PbGe8Si3 (#156) (applied [1-100]–[11-20] shear of +2.25%) was studied in r²SCAN, where its energy relative to the unstrained cell equals 1.706 meV/atom and its shear stress equals 1.047 GPa.

TiMo2Si3 (#38) (+1.5% uniaxial deformation along [010], cell otherwise fixed) was studied in GGA-PBEsol (remark: without LO-TO splitting), where its highest zone-center phonon frequency equals 391 cm⁻¹.

Within AK13, MgRb2ICl3 (#71) is found to have a hole mass (harmonic mean over directions) of 1.829 m_e.

MgRh3CaSr (#160) was studied in rev-vdW-DF2 (remark: doubtful: the average over energy may be far from the value at the Fermi level itself, and can even change the other way), where its density of states within about 0.4 eV of the Fermi level equals 0.932 states/eV per atom.